Calculated properties

Q: What does HSE06 on r2SCAN geometries give for cubic BN (F-43m) containing 1.3×10²¹ cm⁻³ substitutional O on N sites (1.56% site fraction) (periodic array of neutral dopants, at the undoped r2SCAN lattice, no spin-orbit coupling) (remark: not checked against measurements)?
A: The valence-band shift ΔEv relative to the undoped crystal, aligned at the host cores is -0.053 eV, the spectral weight retained by the valence band edge is 98 %, the VBM weight on O is 0.6 %, the EC(doped) − EC(undoped) with the host cores aligned is -0.153 eV, the unfolded spectral weight of the conduction band minimum is 97 % and the atom-projected weight of O at the conduction band edge EC is 2.0 %.

Task: estimate the r2SCAN+rVV10 result for a free-standing (-111) film of 6 cation layers cut from monoclinic (P21/c) ZrO2 (bare, doped with 1 Mg for Zr and 1 O vacancy per 44 Å² cell, dopants in the middle layers) (remark: not checked against measurements).
Answer: E_sol(Mg), rock-salt MgO consumed, monoclinic ZrO2 released 2.099 eV per Mg and absolute change in vacuum-level offset upon doping 0.14 eV

Q: What does DFT-r2SCAN give for a Zn atom (bonded to 4 O; 3.39 Å from the defect) at interstitial H (charge -1; as H on metal; nearest metals Zn at 1.6 Å, In at 2.2 Å, Zn at 2.4 Å, Zn at 3.1 Å and In at 3.3 Å) in amorphous In-Zn oxide (In:Zn = 1:2) (remark: not checked against measurements; a learned potential made the glass; usually not the lowest form at this charge; without the cell's charged background, about 0.2 eV higher per unit of positive charge; with the core hole its sign may differ)?
A: The Zn 1s binding energy shift in the initial-state approximation, relative to the Zn mean in the pristine film is 0.23 eV and the initial-state ΔBE(Zn 1s) vs. the same atom without the defect is -0.06 eV.

Task: estimate the DFT-r2SCAN result for the (N_{C} + C_{Si}) complex in 3C-SiC (in its lowest form at each charge) (remark: not checked against measurements).
Answer: relaxation volume ΔV_rel of the 0 charge state -7.7 Å³, dE_f/dε for biaxial strain in the (001) plane, tension positive, q = 0 148 meV/%, minimum ∂E_form/∂ε over orientations, uniaxial tension along [110] with lateral relaxation, charge state 0 -9 meV/% and highest slope of formation energy vs. tensile strain among defect orientations, uniaxial stress along [110], charge 0 165 meV/%

Task: estimate the ωB97X-D3(BJ) result for gaseous CoCp(chd)⁻ (doublet, anion of: (1,3-cyclohexadiene)(cyclopentadienyl)cobalt).
Answer: shortest Co–C bond length (central atom to ligand) 1.996 Å, max. central atom-ligand distance d(Co-C) 2.253 Å and Cp-Co-chd angle 174 degrees

Q: What does DFT-HSE06 give for the point defect Rh_{Ge} in tetragonal GeO2 (in its lowest form at each charge) (remark: the supercell may bias an open shell's anisotropy; not checked against measurements)?
A: The CTL (+1/0) referenced to the valence band edge, cell volume changed hydrostatically by -1.5% is 0.687 eV, the CTL (+1/0) referenced to the valence band edge, cell volume changed hydrostatically by +1.5% is 0.699 eV, the ε(+1/0) − E_VBM at -2% biaxial (001) strain is 0.677 eV, the ε(+1/0) − E_VBM at +2% biaxial (001) strain is 0.762 eV, the ε(+1/0) − E_VBM under [100] uniaxial stress at -1% strain is 0.693 eV and the ε(+1/0) − E_VBM under [100] uniaxial stress at +1% strain is 0.704 eV.

Q: What does HISS give for the point defect Re_{Mg} in MgO (space group Fm-3m) (net spin 2 μB at charge +1 and 1 μB at charge 0) (remark: the carrier changes its orbital on the way; such barriers missed their lab check, and real ones can be far lower)?
A: The Marcus barrier for electron capture in charge state +1 is 0.29 eV.

Task: estimate the DFT-r2SCAN result for a regular C-O bond near the interface of SiO2 on 4H-SiC(1-100) (0.4 Å into the amorphous SiO2 from interface 1, total charge 0, reaction: C-O + H2O → C-OH + H-O) (remark: one path at one site in one model; may include a change elsewhere in the stack; the reactants have a lower arrangement; not checked against measurements).
Answer: relative energy of the initial state (zero: separated neutral site and H2O gas molecule) 0.39 eV

Q: What does HISS + one-dimensional multiphonon theory with HSE06 coupling give for the point defect Fe_{Hf} in ordered Hf0.5Zr0.5O2 (space group Pc) (net spin 6 μB at charge 0 and 5 μB at charge -1) (remark: the same atoms are lower as another defect; the spin is unsure; the host also self-traps holes; near or past the s-wave limit, so it only shows fast capture; such values missed their lab check badly, and real capture can be far faster)?
A: The direct nonradiative multiphonon hole capture cross section at T = 300 K, initial charge state -1 is 4.7e-13 cm².

Q: What does ωB97X-D3(BJ) give for the gas-phase addition Ta((CH3)3CN)(N(CH3)2)3 + BCl3 → Ta(BCl2NC(CH3)3)(N(CH3)2)3Cl (remark: a species has a lower, rearranged form)?
A: The B···Cl separation in the product after cleavage of this bond is 3.58 Å, the Mayer bond order (MBO) of the cleaved B–Cl bond in the product is 0.00, the product Ta-Cl bond length (bond formed by the reaction) is 2.44 Å, the Mayer bond order of the new Ta-Cl bond in the product is 0.96, the product B-N bond length (bond formed by the reaction) is 1.36 Å and the Mayer bond order of the new B-N bond in the product is 1.61.

Task: estimate the r2SCAN+rVV10 result for Zr(NEtMe)4 adsorbed on fluorinated bixbyite In2O3(111), with 3.4 bridging F per nm² (coverage 0.56 per nm², intact) (remark: a bond of the surface opens).
Answer: shortest adsorbate–surface N–In distance 2.32 Å, shortest adsorbate–surface Zr–O distance 2.29 Å, maximum change in Zr–N bond length upon adsorption 0.189 Å, maximum change in C–N bond length upon adsorption 0.035 Å and maximum change in C–H bond length upon adsorption 0.013 Å

Q: What does r2SCAN-D4/SMD//B3LYP-D4 give for the aqueous cleavage of the Sn-O bond of Sn(CH3)2(OH)-OSn(OH)2CH3 (a cluster model of a tin-oxo resist) by water (3 further explicit waters, in pure water, hydrolysis) (remark: this method missed its lab check; the change with temperature is unreliable; rough, as its top isn't a saddle; the metal has fewer neighbors than in many solids, so may react far more easily than its film; the metal may hold too few waters; ωB97M-V's barriers on metals are below measured ones; forms with a further bridge, which can be much lower, were left out)?
A: The log10 of the per-bond transition state theory rate in s⁻¹ at 80 °C in pure H2O is 8.8 and the log10 of the per-bond transition state theory rate in s⁻¹ at 160 °C in pure H2O is 8.0.

Task: estimate the RPBE on rescaled r2SCAN geometries result for the bound S–vacancy pair, with the vacancy on the Zr site, in ZrN (space group Fm-3m) (S next to 1 N, including the vacancy's formation, S taken from H2S with release of H2, removed Zr referred to the pure element) (remark: not checked against measurements).
Answer: solution energy without ZPE correction 6.01 eV and ZPE-corrected solution energy (ZPE from r2SCAN) 5.94 eV

Task: estimate the ωB97M-V/SMD//B3LYP-D4 with 12 explicit outer waters plus a DLPNO-CCSD(T) correction found without them result for the formation of [Co(C3H4N2)(H2O)5]³⁺ from [Co(H2O)6]³⁺ and C3H4N2 in water with loss of H2O (ligand, in any protonation state: imidazole) (remark: the same calculation in ωB97M-V/SMD missed its lab check; the method's mean absolute error on like measurements is 2.3 log units; a species may have a lower form).
Answer: lg K for complex formation at 25 °C 12.5

Task: estimate the HSE06 on r2SCAN+rVV10 geometries result for a freestanding (110)-oriented HfO2 thin film 8 cation layers thick, cut from the ferroelectric orthorhombic Pca2_1 phase (polar axis c, with 1 × (O added as a peroxide) on each face per 36 Å² cell) (remark: not checked against measurements; the k-mesh can miss a band edge).
Answer: ionization energy averaged over both surfaces 7.16 eV, depth of the conduction band minimum below the vacuum level, averaged over both faces 2.59 eV and computed band gap (counting any surface states) 4.56 eV

Task: estimate the r2SCAN+rVV10 result for ZrCl4 on chlorine-treated α-Al2O3(0001) with 5.1/nm² terminal Cl and 5.1/nm² bridging OH (coverage 0.73 per nm², intact).
Answer: surface deformation energy 1.28 eV, deformation energy of the adsorbate 0.94 eV, interaction energy between the distorted adsorbate and distorted surface -2.62 eV, E_ads,nl (nonlocal dispersion part of the adsorption energy) -0.45 eV, ΔZPE of adsorption 0.03 eV and highest harmonic ν̃ of the adsorbate 424 cm⁻¹

Q: What does HSE06-D3(BJ)//r2SCAN+rVV10 with a ωB97M-V cluster correction give for the etch step (*Ge)Ge(OH)3 + HF(g) → *GeH + GeF(OH)3(g) (HF breaking the last Ge-Ge back bond; once the site has reacted with 2 H2O) on Ge(111) with a monolayer of H (one on each outermost Ge atom) (1.25 nm² cell) (remark: not checked against measurements)?
A: The reactant adsorption energy (negative if bound) is -0.50 eV.

Task: estimate the RPBE//rev-vdW-DF2 result for the reaction Si2H6* → 2 SiH3* on Si-terminated TaSi2(10-12) precovered with 9.2 Cl per nm² (1.53 nm² cell) (remark: the surface itself rearranges; the layer rearranges into a lower form than its reference; it may split as it lands; the layer has a lower arrangement that the search missed; counts from the reactant's rearranged layer; the top may be too high, as its layer is in a higher form than the reactant's; may include a further rebuilding of the surface; the layer is metastable; only an estimate, as no saddle converged; the reactant is unbound in this method, so this means little).
Answer: activation barrier relative to the adsorbed reactant 3.73 eV

Q: What does PBEsol (partly with r2SCAN force constants) + T-matrix and Boltzmann transport give for the point defect Al_{Sn} in rutile SnO2 (space group P4_2/mnm) (neutral, 1 unpaired electron, 1e20 defects/cm³, averaged over directions) (remark: the same calculation in r2SCAN missed its lab check; leaves out scattering by the defect's spin or reorientation; sensitive to a small gap between the defect's levels)?
A: The lattice thermal conductivity κL at 300 K in the mass-only approximation for defect scattering is 33.4 W/(m·K) and the κ_lat at 300 K with the defect modeled as a pure force-constant perturbation is 27.5 W/(m·K).

Q: What does DFT-PBEsol give for the band of the Si-O stretch of O bonded to Hf and Si (mixed with the Hf-O stretch of O bonded to Hf and Si; one mode per cell) at the reacting site before the step O-HfBr3* + H2S → O-HfBr2(SH)* + HBr (earlier: HfBr4 binds at O-H and loses Br as HBr) on hydroxylated (101) face of α-cristobalite SiO2 with 4.9 OH nm⁻² present as single silanols (1.6 nm² cell) (remark: not checked against measurements; rough, from few k-points)?
A: The in-plane IR intensity per cell (x + y) is 250 km/mol.

Q: What does HSE06 on r2SCAN geometries give for an In atom (neighbours O at 2.04, 2.11 and 2.11 Å; nearest metal Zn at 2.97 Å; 1.75 Å from the defect) with the most spin in its sphere at an O vacancy holding one H (charge 0; as H on metal; the missing O was bonded to 2 In and 2 Zn; nearest metals In at 1.7 Å, In at 2.1 Å, Zn at 2.5 Å, Zn at 2.7 Å and Zn at 2.9 Å) in In-Ga-Zn oxide (amorphous, 5:1:6 metal atomic ratio) (remark: not checked against measurements; a learned potential made the glass; it may ionize in a larger cell; this method's Ga and In couplings were 30 to 70% too small in two measured radicals; the isotropic part lacks core polarization; this form is never the stable one in HSE06)?
A: The isotropic hyperfine interaction with the indium-115 nucleus is 4558 MHz, the smallest-magnitude principal value of the ¹¹⁵In hyperfine tensor is 4455 MHz, the principal value of A(¹¹⁵In) with the second-largest magnitude is 4458 MHz and the principal ¹¹⁵In hyperfine coupling constant of greatest magnitude is 4763 MHz.

Task: estimate the DFT-r2SCAN result for an O vacancy near the interface of amorphous La2O3 on amorphous HfO2 (0.5 Å into the amorphous HfO2 from interface 1, at a site bonded to 2 Hf + 2 La) (remark: one site in one model; shallow levels aren't counted; a lower structure may be missing).
Answer: stable charge state at the a-La2O3 VBM 2 e and q at EF = E_CBM of amorphous La2O3 -1 e

Q: What does RPBE//rev-vdW-DF2 give for SiHI2* → SiHI* + I* on Si-terminated HfSi(210) (b < c < a) (remark: an adsorbate has partly split)?
A: The activation barrier relative to the adsorbed reactant is 0.16 eV.

Task: estimate the ωB97X-D3(BJ) result for the transition state of the gas-phase ligand exchange ScCl3 + Si(CH3)3(N(CH3)2) → Sc(N(CH3)2)Cl2 + SiCl(CH3)3 (singlet path).
Answer: interatomic distance R(Sc-Cl) of the cleaving bond 2.45 Å, Mayer bond index of the breaking Sc···Cl bond 0.56, interatomic distance R(Si-N) of the cleaving bond 2.40 Å, Mayer bond index of the breaking Si···N bond 0.32, length of the forming Sc–N bond 2.04 Å and MBO of the forming Sc–N bond 0.71

Task: estimate the RPBE on r2SCAN geometries result for Os impurity in TiAl3 (space group I4/mmm) (rich limits set by the pure elements or spontaneous vacancies, ignoring other compounds) (remark: the same calculation in r2SCAN missed its lab check; this route is in doubt).
Answer: Ti-rich equilibrium activation enthalpy of diffusion via V_Al, with its most stable site as the zero of energy 2.73 eV and Q (V_Al mechanism, equilibrium, Al-rich, from the most stable site) 4.69 eV

Q: What does transition-state theory on r2SCAN+rVV10 give for one C guest atom on free-standing monolayer 1H-MoS2 with a top-and-bottom pair of V_S (closest possible) (remark: not checked against measurements; only between two bound sites, not for getting free; rough, by a factor of ten or more; no tunnelling)?
A: The decimal logarithm of the 25 °C crossing rate in s⁻¹ over the through-sheet barrier from the as-landed state is 5.5, the log10 of the prefactor for crossing the barrier through the sheet in s⁻¹, from where it lands, 25 °C is 13.1, the decimal logarithm of the 400 °C crossing rate in s⁻¹ over the through-sheet barrier from the as-landed state is 9.7 and the log10 of the prefactor for crossing the barrier through the sheet in s⁻¹, from where it lands, 400 °C is 13.1.

Task: estimate the PBE0-D3(BJ)//ωB97X-D3(BJ) result for the gas-phase ion-pair formation e⁻ + Hf(allyl)(NMe2)3 → Hf(NMe2)3⁺ + allyl⁻ + e⁻ (remark: not checked against measurements).
Answer: thermodynamic energy threshold E_thr at 0 K 7.70 eV

Q: What does HSE06 ΔSCF on r2SCAN+rVV10 geometries give for an Al atom (bonded to 2 C, and to N of the surface) of intact adsorbed AlEt3 on clean AlN(10-10) (coverage 1.08 per nm²) (remark: its lab check passed, but had no case like this; partly dissociated, with a bond stretched by over 18%; its calibration, in a metal, may not carry over; at best metastable, as a reacted form is lower)?
A: The EB(Al 2p3/2) (adsorbate-free surface E_vac = 0, calibrated to one experimental line) is 78.10 eV.

Task: estimate the LDA on r2SCAN+rVV10 geometries result for an unsupported ultrathin film of alpha-phase Al2O3 (corundum, R-3c) consisting of 7 cation layers parallel to (0001) (indexed on a 4.8 × 4.8 × 13.0 Å cell, 2×2 cell, bare, doped with 2 Ca for Al and 1 O vacancy per 78 Å² cell, dopants in the second cation layer) (remark: the same calculation in r2SCAN+rVV10 missed its lab check; includes a lasting rearrangement of the host with the dopants in the middle).
Answer: Ca segregation energy relative to the film centre, negative when favourable -0.559 eV per Ca

Q: What does RPBE on r2SCAN+rVV10 geometries give for a short-circuited Mo(110)/wurtzite Al0.67Sc0.33N(0001)/Mo(110) capacitor (8 cation planes thick, ordered alloy with zigzag chains of the rarer cation, bcc Mo strained to fit the film, abrupt single-domain model, with 1/3 H added for each outermost cation at its top interface, polarized toward the top interface) (remark: not checked against measurements)?
A: The out-of-plane electric field in the film (negative when opposite to the polarization) is 1.7 MV/cm.

Q: What does PBEsol ΔSCF on r2SCAN+rVV10 geometries give for an O atom (bonded to H and C, and to Si of the surface; donating an H bond to N) of intact adsorbed EtOH on F- and NH-terminated amorphous Si3N4 (4.3 and 4.3 per nm², respectively) (coverage 0.86 per nm²) (remark: its lab check passed, but had no case like this; one small patch, and a learned potential made the glass; the surface is metastable, as it has a lower form)?
A: The EB(O 1s) (adsorbate-free surface E_vac = 0, calibrated to one experimental line) is 538.71 eV.

Task: estimate the CCSD(T)//ωB97X-D3(BJ) result for the gas-phase dissociative electron attachment e⁻ + ZnMe2(OMe2) → ZnMe(OMe2) + CH3⁻ (remark: not checked against measurements).
Answer: thermodynamic energy threshold E_thr at 0 K 3.22 eV